* pyrite-type CuS₂ (110)/TaN (101̄0) [P6̄2m] interface, lattice match 2: r2SCAN+rVV10 work per unit area to separate the interface into two free surfaces 3.31 J m⁻², minimum distance across the interface d_min 2.37 Å
* orthorhombic Sb₂S₃ (100)/cubic SrTiO₃ (110) interface: r2SCAN+rVV10 work per unit area to separate the interface into two free surfaces 0.568 J m⁻², minimum distance across the interface d_min 2.83 Å, interface dipole potential step ΔV -0.221 eV
* cubic BAs (110)/orthorhombic BiVO₄ (010) interface: r2SCAN+rVV10 work per unit area to separate the interface into two free surfaces 0.981 J m⁻², minimum distance across the interface d_min 1.43 Å, interface dipole potential step ΔV 0.272 eV
* Pt (111)/quartz-structured SiO₂ (0001): r2SCAN+rVV10 (remark: this method failed a lab check: a work of adhesion's change between two substrates) reversible work per unit area to separate the interface into two free surfaces 0.400 J m⁻², metal–substrate work of adhesion W_a (not exceeding 2σ_metal) 0.402 J m⁻², contact angle 144 °
* tetragonal TiAl₃ (001)/tetragonal ZrAl₃ (001) interface: r2SCAN+rVV10 work per unit area to separate the interface into two free surfaces 3.30 J m⁻², minimum distance across the interface d_min 2.59 Å, ΔΦ (TiAl₃ relative to ZrAl₃) 0.116 eV
* hexagonal BN (0001)/hexagonal Si₃N₄ (0001) interface, lattice match 2: r2SCAN+rVV10 work per unit area to separate the interface into two free surfaces 0.418 J m⁻², minimum distance across the interface d_min 1.67 Å, interface dipole potential step ΔV 0.154 eV
* face-centered cubic Ag (110)/rhombohedral CuInO₂ (011̄2) interface: r2SCAN+rVV10 (remark: this method failed a lab check: work of separation) work per unit area to separate the interface into two free surfaces 1.19 J m⁻²
* F-43m InSb(111)A on R-3c RhF3(0001): r2SCAN+rVV10 work per unit area to separate the interface into two free surfaces 2.74 J m⁻², minimum distance across the interface d_min 2.08 Å, interface dipole potential step ΔV -2.96 eV
* orthorhombic Ru₅Si₃ (010)/tetragonal Sr₂Nb₅O₉ (001) interface: r2SCAN+rVV10 work per unit area to separate the interface into two free surfaces 1.89 J m⁻², minimum distance across the interface d_min 1.75 Å, ΔΦ (Ru₅Si₃ relative to Sr₂Nb₅O₉) 3.56 eV
* I4/mmm CaO2(001) on Pm-3m Ca3PN(100): r2SCAN+rVV10 work per unit area to separate the interface into two free surfaces 1.66 J m⁻², minimum distance across the interface d_min 1.76 Å, interface dipole potential step ΔV 0.721 eV
* tetragonal V₃B₂ (110)/rhombohedral BaSnF₆ (011̄2) interface: r2SCAN+rVV10 (remark: this method failed a lab check: work of separation) work per unit area to separate the interface into two free surfaces 2.67 J m⁻²
* fcc Au (111)/fcc Cu (110) interface, lattice match 4: r2SCAN+rVV10 work per unit area to separate the interface into two free surfaces 2.97 J m⁻², minimum distance across the interface d_min 2.56 Å, ΔΦ (Au relative to Cu) 0.732 eV
* cubic RuAl (100)/fcc Rh (100) interface: r2SCAN+rVV10 work per unit area to separate the interface into two free surfaces 4.97 J m⁻², minimum distance across the interface d_min 2.42 Å, ΔΦ (RuAl relative to Rh) -0.558 eV
* fcc Rh (100)/trigonal BaMg₂As₂ (0001) interface, lattice match 2: r2SCAN+rVV10 (remark: this method failed a lab check: work of separation) work per unit area to separate the interface into two free surfaces 2.49 J m⁻²
* trigonal MgI₂ (0001)/rhombohedral KDyS₂ (0001) interface: r2SCAN+rVV10 work per unit area to separate the interface into two free surfaces 0.175 J m⁻², minimum distance across the interface d_min 3.70 Å, interface dipole potential step ΔV 0.385 eV
* P213 CoSi(100) on P-6m2 WC(10-10): r2SCAN+rVV10 work per unit area to separate the interface into two free surfaces 4.21 J m⁻², minimum distance across the interface d_min 1.92 Å, ΔΦ (CoSi relative to WC) -0.807 eV
* cubic NbN (100)/hexagonal Ru (101̄1) interface, lattice match 3: r2SCAN+rVV10 work per unit area to separate the interface into two free surfaces 3.67 J m⁻², minimum distance across the interface d_min 2.18 Å, ΔΦ (NbN relative to Ru) -2.07 eV
* Au (111)/TaN-terminated Ta₂N (101̄1): r2SCAN+rVV10 reversible work per unit area to separate the interface into two free surfaces 2.46 J m⁻², metal–substrate work of adhesion W_a (not exceeding 2σ_metal) 2.45 J m⁻², contact angle 0 °, interfacial distance 2.05 Å
* tetragonal Sr₄P₂O (001)/monoclinic InNbO₄ (111̄) interface: r2SCAN+rVV10 work per unit area to separate the interface into two free surfaces 1.18 J m⁻², minimum distance across the interface d_min 2.38 Å, interface dipole potential step ΔV -1.89 eV
* P-62m Pd2Si(11-21) on Pm-3m SrMg(100): r2SCAN+rVV10 work per unit area to separate the interface into two free surfaces 2.26 J m⁻², minimum distance across the interface d_min 2.56 Å, ΔΦ (Pd₂Si relative to SrMg) 1.69 eV
* NaTl-type LiGa (100)/α-Pt₂Si (100) interface: r2SCAN+rVV10 work per unit area to separate the interface into two free surfaces 2.52 J m⁻², minimum distance across the interface d_min 2.45 Å, ΔΦ (LiGa relative to Pt₂Si) -1.64 eV
* F-43m AlAs(110) on Pnma YScO3(001): r2SCAN+rVV10 work per unit area to separate the interface into two free surfaces 2.03 J m⁻², minimum distance across the interface d_min 1.83 Å, interface dipole potential step ΔV 1.72 eV
* tetragonal TaO₂ (100)/trigonal SnSe₂ (0001) interface: r2SCAN+rVV10 (remark: this method failed a lab check: work of separation) work per unit area to separate the interface into two free surfaces 0.720 J m⁻²
* cubic GaN (111)A/hexagonal ZnO (0001)B interface: r2SCAN+rVV10 work per unit area to separate the interface into two free surfaces 4.55 J m⁻², minimum distance across the interface d_min 1.90 Å